Calculated properties

| compound | space group | system | theory | remark | substitution energy [eV] |
|---|---|---|---|---|---|
| rhombohedral Ba<sub>3</sub>SeO<sub>6</sub> | R-3 | cesium replacing barium (Cs<sub>Ba</sub>) (6-fold site), 1 out of 9 | LAK | doubtful: it includes the strain energy of another functional's geometry | 4.93 |
| TaIrCo4 | F-43m | Zn substituting for Co, 1 in 16 | r2SCAN | doubtful | 0.16 |
| scandium orthoaluminate perovskite | Pnma | calcium replacing scandium (Ca<sub>Sc</sub>), 1 out of 8 | BEEF-vdW | doubtful: it includes the strain energy of another functional's geometry | 3.74 |
| orthorhombic La<sub>2</sub>Pd<sub>3</sub>InGa<sub>4</sub> | C222 | silicon replacing gallium (Si<sub>Ga</sub>) (site 1 of 3), 1 out of 12 | HSE06 | doubtful: it includes the strain energy of another functional's geometry | -0.14 |
| Y2IrPd3Ga4 | P-4m2 | Ag substituting for Ir, 1 in 4 | r2SCAN+SOC | doubtful: it includes the strain energy of another functional's geometry | 1.10 |
| rhombohedral Li<sub>2</sub>CaMgCl<sub>6</sub> | R3 | silver replacing magnesium (Ag<sub>Mg</sub>), 1 out of 4 | HSE06 | doubtful: it includes the strain energy of another functional's geometry | 5.38 |
| hexagonal Y<sub>10</sub>Ga<sub>3</sub>Bi<sub>3</sub> | P-62m | zirconium replacing yttrium (Zr<sub>Y</sub>) (next to 3 Bi, 2 Ga and 10 Y), 1 out of 20 | r2SCAN+SOC | doubtful: it includes the strain energy of another functional's geometry | 0.93 |
| ZrPtSi | Pnma | In substituting for Si, 1 in 8 | r2SCAN | - | 2.08 |
| triclinic MgCd<sub>2</sub>Hg<sub>4</sub>Te<sub>7</sub> | P1 | indium replacing cadmium (In<sub>Cd</sub>) (site 2 of 2), 1 out of 4 | SCAN+rVV10 | doubtful: it includes the strain energy of another functional's geometry | 0.60 |
| cubic perovskite BaNbO3 | Pm-3m | Zn substituting for Nb, 1 in 8 | r2SCAN | - | 1.80 |
| tetragonal MgIn<sub>2</sub>Ga<sub>2</sub> | P4/mbm | thallium replacing indium (Tl<sub>In</sub>), 1 out of 12 | r2SCAN+D3(BJ)-ATM+SOC | - | 0.25 |
| TiNbSi2As2 | P4mm | V substituting for Ti, 1 in 4 | AM05 | doubtful: it includes the strain energy of another functional's geometry | 0.67 |
| Co2FeSi | Fm-3m | Rh substituting for Co, 1 in 16 | LDA | doubtful: it includes the strain energy of another functional's geometry | 0.12 |
| trigonal Hf<sub>6</sub>NiTe<sub>2</sub> | P31m | phosphorus replacing tellurium (P<sub>Te</sub>), 1 out of 6 | AM05 | doubtful: it includes the strain energy of another functional's geometry | -1.35 |
| NaCl-type gallium(II) telluride | - | bromine replacing tellurium (Br<sub>Te</sub>), 1 out of 27 | r2SCAN+SOC | doubtful: it includes the strain energy of another functional's geometry | -0.48 |
| zinc orthosilicate-V | Imma | lead replacing zinc (Pb<sub>Zn</sub>) (site 3 of 3), 1 out of 8 | r2SCAN | - | 2.85 |